Simulation summary

* Ti-substituted InGaZnO4 (R3m, 25% of the Zn sublattice, 3.1×10²¹ cm⁻³), crystal with separate Ga and Zn layers, neutral dopants in a periodic supercell, undoped r2SCAN lattice parameters, Cs site symmetry, without SOC: r²SCAN (remark: not checked against measurements; another form is close in energy, and other methods may prefer it; the valence band edge is ill-defined) mean energy of the lowest Ti d majority-channel level in the conduction band above the VB edge 3.21 eV, E_min(Ti d, majority spin, CB) − E_VBM 3.06 eV, E_top(lowest majority-spin Ti d, CB) − E_VBM 3.31 eV, occupation of the lowest majority-spin Ti d state in the CB 100 %, titanium share of the lowest majority-spin Ti d band in the conduction band 82 %
* α-Ga2O3 (R-3c) with Ti on 3.12% of the Ga sites (1.3×10²¹ cm⁻³), periodic array of neutral dopants, at the undoped r2SCAN lattice, site symmetry 1, no spin-orbit coupling: HSE06 on r2SCAN geometries (remark: not checked against measurements; another form is close in energy, and other methods may prefer it) mean energy of the lowest Ti d majority-channel level in the conduction band above the VB edge 6.44 eV, E_min(Ti d, majority spin, CB) − E_VBM 6.38 eV, E_top(lowest majority-spin Ti d, CB) − E_VBM 6.50 eV, occupation of the lowest majority-spin Ti d state in the CB 0.0 %, titanium share of the lowest majority-spin Ti d band in the conduction band 81 %